Calculated properties

Sn4Se7S (space group P1) | GGA-PBEsol | volume per atom 30.0 Å3/atom
(100)-oriented orthorhombic PtGe₂ surface (space group Pnnm), 11.7 Å film | GGA-PBE | work function 4.72 eV
Co2ZrSi2 (space group I4/mmm), (100) surface, 7.4 Å film | PW91 | calculated band gap Eg 0.00 eV
BiSbI₅Br, 2D slab | GLLB-SC | calculated band gap Eg 3.76 eV